DFT results

1. HgB2TiO6 (R-3): PBEsol volume 10.4 Å³/atom
2. O5 Si1 Zn3 (P4/nmm, No. 129): PET-OMAD-S (machine-learned potential) volume 10.5 Å³/atom
3. InGaSeTe (P-6m2), +3.6% uniaxial strain along [11-20]: PBE+D3(BJ) volume 30.1 Å³/atom
4. Mo1 N2 V1 (P-6m2, No. 187), biaxially strained by +1% in the (0001) plane: PBE volume 9.5 Å³/atom